{"compound": "PuAsOSe₂", "space_group": "Pccm, orthorhombic", "method": "r²SCAN", "mean atomic volume [Å³ per atom]": 21.4}
{"compound": "WNi4Pd", "space_group": "F-43m", "method": "r²SCAN", "Fermi-level DOS projected onto W 5d orbitals (per eV per W atom)": 0.79, "Fermi-level DOS projected onto Ni 3d orbitals (per eV per Ni atom)": 0.79, "Fermi-level DOS projected onto Pd 4d orbitals (per eV per Pd atom)": 0.20}
{"compound": "V₂Ir₉Pt", "space_group": "P4/mmm, tetragonal", "method": "r²SCAN", "mean atomic volume [Å³ per atom]": 14.0}
{"compound": "βII-Li₂ZnSiO₄", "method": "r²SCAN", "11 component of the elastic stiffness tensor in Voigt notation [GPa]": 230, "12 component of the elastic stiffness tensor in Voigt notation [GPa]": 73.6, "13 component of the elastic stiffness tensor in Voigt notation [GPa]": 62.6, "22 component of the elastic stiffness tensor in Voigt notation [GPa]": 155, "23 component of the elastic stiffness tensor in Voigt notation [GPa]": 51.0, "33 component of the elastic stiffness tensor in Voigt notation [GPa]": 183}
{"compound": "ordered LaAg₂In₀.₅Al₁.₅", "space_group": "P-4m2, tetragonal", "method": "r²SCAN", "ε_1 at 633 nm": -5.5, "imaginary part of the dielectric function at 633 nm": 14}
{"compound": "CaPdSn₆", "space_group": "Amm2, orthorhombic", "method": "r²SCAN", "400–700 nm absorption cross section per volume of a sphere in water in the small-particle limit [μm²/μm³]": 11, "700–1350 nm absorption cross section per volume of a sphere in water in the small-particle limit [μm²/μm³]": 2.6}
{"compound": "NaAgInBr6", "space_group": "P312", "method": "r²SCAN+rVV10", "shortest In–Br distance [Å]": 2.68, "shortest Ag–Br distance [Å]": 2.73, "shortest Na–Br distance [Å]": 2.94}
{"compound": "NiPt", "space_group": "Pmmn", "method": "r²SCAN", "elastic shear modulus [GPa]": 76.0, "Young's modulus [GPa]": 205, "transverse contraction ratio": 0.35, "theoretical density [g cm⁻³]": 15.9, "modulus of hydrostatic compression [GPa]": 230, "A^U": 0.63}
{"compound": "CsZnAsTe₃", "space_group": "P2₁/m, monoclinic", "method": "r²SCAN+rVV10", "shortest Zn–Te distance [Å]": 2.64, "shortest As–Te distance [Å]": 2.65, "shortest Cs–Te distance [Å]": 3.82}
{"compound": "TiIrP", "space_group": "Pnma, orthorhombic", "method": "r²SCAN", "ρλ figure of merit along the worst transport axis [×10⁻¹⁶ Ω m²]": 89.3}
{"compound": "SrRhIrGa₂", "space_group": "I-4m2, tetragonal", "method": "r²SCAN", "lightness in the CIE L*a*b* color space": 76, "CIE 1976 a* coordinate": 6, "CIE b*": 1, "C* value in CIELAB color space": 6}
{"compound": "Rb₂RuTa₃O₁₂", "space_group": "R-3m, rhombohedral", "method": "r²SCAN", "mean atomic volume [Å³ per atom]": 15.5}
{"compound": "rhombohedral NdOF", "space_group": "R-3m", "method": "r²SCAN", "electron effective mass m_n* (density of states) [m_0]": 4.7, "300 K effective density of conduction-band states N_C [cm⁻³]": 2.6e+20, "ΔE to next CB [eV]": 1.43, "m_h [m_0]": 2.6, "hole density-of-states effective mass [m_0]": 7.9, "valence band effective density of states N_v at 300 K [cm⁻³]": 5.6e+20}
{"compound": "YRh₃Cu₂", "space_group": "P6/mmm, hexagonal", "method": "r²SCAN", "11 component of the elastic stiffness tensor in Voigt notation [GPa]": 255, "12 component of the elastic stiffness tensor in Voigt notation [GPa]": 137, "13 component of the elastic stiffness tensor in Voigt notation [GPa]": 113, "33 component of the elastic stiffness tensor in Voigt notation [GPa]": 264, "44 component of the elastic stiffness tensor in Voigt notation [GPa]": 70.3}
{"compound": "ScMn4Ge6", "space_group": "I-42m", "method": "r²SCAN", "g(E_F) [per eV per atom]": 0.27}
{"compound": "BaPt₂Sn", "space_group": "Pmmn, orthorhombic", "method": "r²SCAN", "11 component of the elastic stiffness tensor in Voigt notation [GPa]": 141, "12 component of the elastic stiffness tensor in Voigt notation [GPa]": 43.2, "13 component of the elastic stiffness tensor in Voigt notation [GPa]": 40.1, "22 component of the elastic stiffness tensor in Voigt notation [GPa]": 100, "23 component of the elastic stiffness tensor in Voigt notation [GPa]": 40.8, "33 component of the elastic stiffness tensor in Voigt notation [GPa]": 89.0}
{"compound": "Ti₁₀RhSb₅", "space_group": "I422, tetragonal", "method": "r²SCAN", "V_zz(Rh) [×10²¹ V/m²]": 5.11, "rhodium electric field gradient (EFG) asymmetry parameter": 0.00}
{"compound": "EuPd₂Cu₃", "space_group": "P6/mmm, hexagonal", "method": "r²SCAN", "interband imaginary permittivity ε″ at 0.5 eV": 67, "interband imaginary permittivity ε″ at 0.75 eV": 46, "interband imaginary permittivity ε″ at 1 eV": 32, "interband imaginary permittivity ε″ at 1.25 eV": 30, "interband imaginary permittivity ε″ at 1.5 eV": 21, "interband imaginary permittivity ε″ at 2 eV": 14}
{"compound": "SrMg₂PtSn", "space_group": "I4mm, tetragonal", "method": "r²SCAN", "interband imaginary permittivity ε″ at 3 eV": 9.0, "interband imaginary permittivity ε″ at 5 eV": 4.9}
{"compound": "RbLiCl2", "space_group": "Cmcm", "method": "HSE", "calculated E_gap [eV]": 6.61}
{"compound": "AuRhO₂", "space_group": "P6₃/mmc, hexagonal", "method": "r²SCAN", "electron effective mass m_n* (density of states) [m_0]": 1.9, "300 K effective density of conduction-band states N_C [cm⁻³]": 6.8e+19, "ΔE to next CB [eV]": 0.88, "m_h [m_0]": 3.1, "hole density-of-states effective mass [m_0]": 12, "valence band effective density of states N_v at 300 K [cm⁻³]": 1e+21}
{"compound": "VWMo", "space_group": "Amm2, orthorhombic", "method": "r²SCAN", "per-atom electron population of the occupied V(3d) states": 3.9, "occupied V 3d band centre relative to E_F [eV]": -1.62, "per-atom electron population of the occupied W(5d) states": 5.0, "occupied W 5d band centre relative to E_F [eV]": -2.57, "per-atom electron population of the occupied Mo(4d) states": 5.3, "occupied Mo 4d band centre relative to E_F [eV]": -2.54}
{"compound": "CaPtSi", "space_group": "P213", "method": "r²SCAN", "DOS(E_F) (with SOC) [per eV per atom]": 0.17, "binding energy per atom relative to free atoms (SOC included) [eV atom⁻¹]": 5.01}
{"compound": "Cs2TaW3O12", "space_group": "C2", "method": "r²SCAN+U shifted to the HSE06 gap", "n(0)": 2.28, "high-frequency dielectric constant": 5.19, "n at 589 nm": 2.47, "double refraction at long wavelengths": 0.145, "refractive-index anisotropy at 589 nm": 0.561, "optical absorption edge at 1 μm⁻¹ (direct transitions only) [eV]": 1.52}